Calculated properties

We ran PBEsol on HSE06 geometries on the F_O–v_Y complex in C-type yttrium sesquioxide (charge -1, spin 1/2, on the Y site with 6 O at a mean 2.28 Å, about C1 symmetry, nucleus: Y with 6 O at 2.11 to 2.40 Å, 2.4 Å from the atom with the most spin) (remark: this charge is never the stable one; the isotropic part lacks core polarization) and found that its A_iso(⁸⁹Y) is 4.72 MHz and its anisotropic ⁸⁹Y hyperfine parameter b (A∥ = a + 2b) is -1.00 MHz. When intact adsorbed iPrOH on adsorbate-free Pt(111) (surface coverage 0.94 nm⁻²) is calculated with r²SCAN on r²SCAN+rVV10 geometries, the work function Φ of the adsorbate/substrate system is 4.81 eV. When an N atom (bonded to 2 C and Ga, and to Ga of the surface) of intact adsorbed Ga(NMe2)3 on amorphous InGaZnO4 with 6.9 OH groups/nm² (surface coverage 0.86 nm⁻²) is calculated with PBEsol ΔSCF on r²SCAN+rVV10 geometries (remark: not checked against measurements; one small patch, and a learned potential made the glass; the surface is metastable, as it has a lower form; a bond of the surface opens), the core-level N 1s binding-energy shift (relative to N bonded to 2 C and Ga in gaseous Ga(NMe2)3) is 0.52 eV. When antipolar o-Hf0.25Zr0.75O2 (Pbca) with 12.5% Ga cation substitution compensated by 3.12% vacancies on the O sublattice (σ = 0, single SQS configuration, Zr21Hf7Ga4O62) is calculated with r²SCAN+rVV10, the O effective coordination number is 3.3 and the mean bond distance of O to its bonded neighbours is 2.116 angstrom.